Formula  Space group  System  Theory  Remark  Result
NaZnP  P4/nmm  Na on Zn's site  DD-RSH-CAM  -  transition level above valence band (0/-1) 0.04 eV; transition level below conduction band (0/-1) 2.12 eV
wurtzite ZnO  -  nearest-neighbor Sn<sub>Zn</sub>–V<sub>O</sub> pair  PBE0  Sn_Zn–v_O(+4) may not be converged  transition level above valence band (+4/+2) 0.39 eV
triclinic AlVO<sub>4</sub>  P-1  Vac<sub>O</sub> defect, on the 2i (0.16, 0.37, 0.67) site  DD-RSH-CAM  further charges may be stable  transition level above valence band (+2/+1) 2.33 eV; transition level below conduction band (+2/+1) 4.28 eV; transition level above valence band (+1/0) 5.34 eV; transition level below conduction band (+1/0) 1.27 eV
ZnGeO<sub>3</sub> ilmenite  -  Zn<sub>i</sub> defect  r²SCAN with HSE06 band edges  further charges may be stable  transition level above valence band (+2/+1) 4.35 eV; transition level below conduction band (+2/+1) 0.07 eV; transition level above valence band (+1/0) 4.40 eV; transition level below conduction band (+1/0) 0.02 eV
monoclinic Cu<sub>2</sub>Al<sub>2</sub>Te<sub>3</sub>S  C2  Co<sub>Cu</sub> defect  HSE  -  transition level above valence band (+1/0) 0.54 eV; transition level below conduction band (+1/0) 1.52 eV
alpha-GaGeTe  -  Br<sub>Te</sub> defect  r²SCAN+rVV10 with HSE06 band edges  further charges may be stable  transition level above valence band (+1/-1) 0.71 eV; transition level below conduction band (+1/-1) 0.18 eV
tetragonal CdZn<sub>3</sub>Se<sub>4</sub>  P-4m2  Se<sub>i</sub> defect  r²SCAN+rVV10 with HSE06 band edges  -  transition level above valence band (+1/0) 0.23 eV; transition level below conduction band (+1/0) 1.88 eV
tetragonal Ag<sub>2</sub>ZnGeSe<sub>4</sub>  I-4  F<sub>Se</sub> defect  HSE  -  transition level above valence band (+1/-1) 1.13 eV; transition level below conduction band (+1/-1) 0.12 eV